[LC-ωPBE-D3(BJ)/SMD//B3LYP-D4] aqueous reaction Zn(OH)(H₂O)₂-OGa(OH)₂(H₂O) + HF (Zn-O scission, cluster model of In, Ga, Zn or Sn oxide, e.g. IGZO, ITO), 3 additional explicit water molecules, 1 M etchant, pathway in which the metal first binds the incoming group (remark: this method missed its lab check; the metal has fewer neighbors than in many solids, so may react far more easily than its film; the metal may hold too few waters; ωB97M-V's barriers on metals are below measured ones; forms with a further bridge, which can be much lower, were left out): largest free energy barrier at 25 °C measured from the reactants or any preceding minimum = 28.0 kJ mol⁻¹, common logarithm of the transition-state theory (TST) rate per bond per second in 1 molar etchant at 25 °C = 7.9
[transition-state theory on rev-vdW-DF2//r2SCAN+rVV10] bare (0001) face of ruthenium, reaction Ru(EtCp)2 → C14H17Ru* + H* (by C-H scission; Ru(EtCp)2 = bis(ethylcyclopentadienyl)ruthenium) at a full inhibitor layer of methanesulfonic acid (bound by MeSO3H → CH3SO3* + ½ H2; 5.7 per nm²), less one molecule per cell,, in-plane cell area 1.57 nm², pressure of the gas 10 Pa (remark: not checked against measurements; with estimated vibrations): Arrhenius activation energy for reaction from the adsorbed state (250 °C) = 1.28 eV, log10 of the forward rate constant from the adsorbed state (s⁻¹) at 250 °C = 0.5, log10 of the reaction probability at 250 °C = -12.3